Simulation summary

compound, symmetry, method, result
LiNiO2, Pmmn, r2SCAN+U, FM stabilisation energy with both spin configurations on a common structure -86.4 meV per magnetic atom; change in E_AFM − EFM per 1% volume expansion 2.67 meV per magnetic atom; volume expansion with ferromagnetically aligned spins relative to antiferromagnetically aligned spins 0.94 %; ferromagnetic moment size normalised to that in the antiparallel configuration 1.07; percentage loss of antiferromagnetic stabilisation energy (vs FM) under 1% tensile volumetric strain 3.1 %; energy of the ferromagnetic state relative to the antiferromagnetic state at the same geometry 86 meV per magnetic atom
AsFeMn, P4/nmm, DFT-PBE, FM stabilisation energy with both spin configurations on a common structure -135.1 meV per magnetic atom; change in E_AFM − EFM per 1% volume expansion 2.56 meV per magnetic atom; volume expansion with ferromagnetically aligned spins relative to antiferromagnetically aligned spins 0.83 %; ferromagnetic moment size normalised to that in the antiparallel configuration 1.07
Fe2Li2NiO5, C2/m, r2SCAN+U, FM stabilisation energy with both spin configurations on a common structure -44.0 meV per magnetic atom; change in E_AFM − EFM per 1% volume expansion 1.18 meV per magnetic atom; volume expansion with ferromagnetically aligned spins relative to antiferromagnetically aligned spins 0.42 %; ferromagnetic moment size normalised to that in the antiparallel configuration 1.01
Ac2CoNiO6, R-3, r2SCAN+U, FM stabilisation energy with both spin configurations on a common structure 72.8 meV per magnetic atom; change in E_AFM − EFM per 1% volume expansion -0.46 meV per magnetic atom; volume expansion with ferromagnetically aligned spins relative to antiferromagnetically aligned spins -0.07 %; ferromagnetic moment size normalised to that in the antiparallel configuration 1.07